Simulation summary

formula  symmetry  case  theory  remark  only stable charge state q [e]
α-As2Te3  C2/m  Bi on As's site, on the 4i site with 3 Te neighbours at a mean 2.67 Å  r2SCAN+rVV10 with HSE06 band edges  this method missed its lab check  0.00
GaAlSb2  P-4m2  In at the Ga position (InGa), an ordered alloy  r2SCAN+rVV10 with HSE06 band edges  -  0.00
Mg3CdTe4  P-43m  Co on Cd's site, an ordered alloy  DD-RSH-CAM  this method missed its lab check  0.00